Computed values

Hf₄C₃N (#221), carbon-site selenium, substitution level 1/12 by DFT-LDA (remark: doubtful) → substitution energy E_sub 1.99 eV
Sc2InGaO6 (P-3m1) by MACE-MPA-0 (machine-learned potential) → cell volume per atom 12.6 Å³ per atom
c-boron monoarsenide, (110)-oriented surface, thickness t = 10.1 Å by DFT (PBE) → computed band gap Eg 0.38 eV; vs experimental value: BAs (cubic, F-43m): band gap 2.1 eV (single crystal, (110) face, approximate, interior of cleaved surface, p-type, possible tip-induced band bending, scanning tunnelling spectroscopy)
Li₄MgHg₂Ge (#160), (11-20)-oriented surface, thickness t = 9.1 Å by r²SCAN+SOC → computed band gap Eg 0.00 eV
CdZnSSe (#156), (11-20)-oriented surface, thickness t = 6.2 Å by HSE06@PBE → ionization potential 6.67 eV
Al₄B₄N₄AsP₃ (#187) by hybrid DFT (HSE06) → computed band gap Eg 0.37 eV
La2GaAlO6 (R-3) by MACE-MPA-0 (machine-learned potential) (remark: without LO-TO splitting) → highest Γ-point phonon frequency 688 cm^-1
LuInAl₂O₆ (#146) by DFT (PBE) → effective mass of electrons 0.37 m₀
W₂MoS₆ (#8), isolated sheet, 1-layer slab by MACE-MPA-0+D3(BJ) (machine-learned potential) → heat of formation -0.87 eV/atom
KLiZnS₂ (#119), (100)-oriented surface, thickness t = 3.9 Å by PBE0@PBE → computed band gap Eg 4.42 eV
Mg₆P₃BrCl₂ (#155) by DFT (PBE) → cell volume per atom 24.5 Å³ per atom
RbInBr₄ (#14), (010)-oriented surface, thickness t = 3.6 Å by DFT (r2SCAN) (remark: doubtful: it includes the strain energy of another functional's geometry) → surface formation energy 0.18 J/m2
Sn₂SSe (#38), isolated sheet, N = 2 layers by HSE06@PBE (remark: doubtful) → computed minimum direct band gap 1.185 eV
Ti3Sn (Pm-3m) by DFT-LDA → DOS near EF (about ±0.2 eV) 1.463 states/eV per atom, ⟨vF⟩ 1.856 10⁵ m/s
Ga₃Al₂PAs₄ (#160), (11-20)-oriented surface, thickness t = 8.1 Å by SevenNet-l3i5 (machine-learned potential) → surface formation energy 0.63 J/m2
Ga3AsSb2 (Pm), Ti substituting for Ga (site 3 of 6), 1 in 12 by DFT (PBEsol) → a 7.331 Å, lattice parameter b 4.237 Å, c-axis length 10.38 Å, avg. dopant–NN distance (4 neighbors) 2.650 Å, volumetric strain based on volume per atom 0.758 %